- Ba1 In1 P1 (space group Pnma), Sb$_{\mathrm{P}}$ center, 1-in-8 replacement: GAM (remark: doubtful: it includes the strain energy of another functional's geometry) substitution energy 0.2 eV
- Ruddlesden–Popper Sr$_3$Ti$_2$O$_7$, Br$_{\mathrm{O}}$ center (site 2 of 3), 1-in-14 replacement: r2SCAN-L (remark: doubtful: it includes the strain energy of another functional's geometry) substitution energy 3.5 eV
- Ga5 Mn1 (space group I4/mcm), Ge$_{\mathrm{Ga}}$ center (9-fold site), 1-in-20 replacement: r2SCAN substitution energy 0.2 eV
- Ga1 Hf2 N1 (space group R-3m), Pb$_{\mathrm{Hf}}$ center, 1-in-14 replacement: PBEsol substitution energy 3.3 eV
- titanite-type CaGe2O5 (space group C2/c), Sn substituting for Ca, 1 in 4: HSE06 substitution energy 5.4 eV
- Sb2 Sr1 Zn1 (space group P4/nmm), Y$_{\mathrm{Sr}}$ center, 1-in-8 replacement: HSE06 substitution energy 0.1 eV
- Mg3 Ru1 Sc2 (space group P4/mmm), Cd$_{\mathrm{Mg}}$ center (next to 12 Mg), 1-in-27 replacement: r2SCAN substitution energy -0.3 eV
- FeSi2 (space group P4/mmm), Rh substituting for Si, 1 in 16: PBEsol substitution energy 0.5 eV